Calculated properties

According to PET-MAD-S 1.6 (machine-learned potential), TaNb3V2C3 in P3m1 has a lowest zone-center optical phonon frequency (negative if imaginary) of 32.85 1/cm.

At the DFT-PBEsol level, W2V2Ge3Si5 in P4mm shows a lowest zone-center optical phonon frequency (negative if imaginary) of 140.4 1/cm, an ab-plane electron-phonon resistivity at room temperature of 13.61 micro-ohm cm, a c-axis electron-phonon resistivity at room temperature of 34.54 micro-ohm cm, an EPC constant λ of 0.186 and an electronic MFP λe (T = 300 K) of 11.52 nm.

According to DFT-PBEsol, Au2TiF6 in P-31m, #162 has a lowest zone-center optical phonon frequency (negative if imaginary) of -37.53 1/cm.

According to DFT-HSE06, Sc2CuAl in Amm2, #38 has a lowest zone-center optical phonon frequency (negative if imaginary) of 137.2 1/cm.